r²SCAN gives Sr replacing Gd (SrGd) in RbGdTe4 in P4/nbm (on 1 of 4 sublattice sites) (remark: doubtful) a net μ_spin per cell of 20.88 μB and a highest spin moment of any atom of 7.103 μB.
PBEsol+D3(BJ) gives InGaS3 in Cmc21 an electron effective mass of 0.20 m0.
HSE06 predicts that the (10-10) face of C14 MgIr2 (thickness t = 4.5 Å) has a calculated band gap of 0.00 eV.
r²SCAN predicts that a neutral La interstitial in La2MnPt4Si3 in P-4m2 (30-atom cell) (remark: not the ground state; doubtful: this method may have relaxed the cell to another structure than the given one) has a density of states within about 0.4 eV of the Fermi energy of 0.432 states/eV per atom, an electron spin polarization in an energy window around E_F of -10.89 %, a net μ_spin per cell of 12.62 μB and a highest spin moment of any atom of 3.983 μB.
LDA gives the (11-20) surface of RbZnP in P63/mmc (4.1 Å film) (remark: doubtful: it includes the strain energy of another functional's geometry) a γ_surf of 0.60 J/m2.
r²SCAN gives CaRh2GeP in I4mm a unit-cell parameter a of 4.056 Å and a c-axis lattice parameter of 10.18 Å.
r²SCAN predicts that the (110) face of NaBi3O4Br2 in Amm2 (thickness t = 7.8 Å) has an E_vac − E_VBM of 5.64 eV.
r²SCAN predicts that molybdenum digermanide in P6222 has a unit-cell parameter a of 4.806 Å, a c-axis lattice parameter of 6.764 Å, a density of 8.882 g/cm³, a ⟨d_NN⟩ of 2.647 Å and a shortest interatomic distance of 2.647 Å. Experiment gives MoGe2 (β, MoSi2 type, I4/mmm) a density of 8.91 g/cm³ (calculated from X-ray cell).